compound	space group	system	theory	remark	result
Sr₂SiS₄	Ama2, orthorhombic	neutral S vacancy defect (5-fold site), 28 atoms per supercell, pure elements as reference	LDA	doubtful: it includes the strain energy of another functional's geometry	defect formation enthalpy ΔH_f 3.68 eV
Pd2Ge	I4/mmm	-	MGGAC	-	density of electronic states g(E) within roughly 0.2 eV on either side of the Fermi level 0.321 states/eV per atom; mean magnitude of the group velocity on the Fermi surface 8.715 10⁵ m/s
Mo₃WSe₄S₄	Cm, monoclinic	-	MACE-MPA-0+D3(BJ) (machine-learned potential)	-	formation energy per atom -0.82 eV per atom
Mn2SCl2	C2/m	neutral S-on-Mn antisite, 30-atom cell	r²SCAN+rVV10	-	mean outward displacement of first-shell atoms from the defect site 0.175 Å; maximum displacement of a host atom from its unrelaxed position 0.780 Å
Ni₇In₃(100)	C2/m, monoclinic	13.0 Å slab	OFR2	-	workfunction 4.32 eV
Ca₃ZnCd₃	Imm2, orthorhombic	-	PBEsol	-	formation energy per atom -0.29 eV per atom
MoFeNi₁₄	P4/mmm, tetragonal	neutral Fe-on-Ni antisite defect (site 4 of 5), 32 atoms per supercell, pure elements as reference	r2SCAN	doubtful	defect formation enthalpy ΔH_f 0.19 eV
Ca₃Ir₂B(110)	C2/c, monoclinic	12.2 Å slab	r²SCAN+SOC	-	density of electronic states g(E) within roughly 0.2 eV on either side of the Fermi level 0.386 states/eV per atom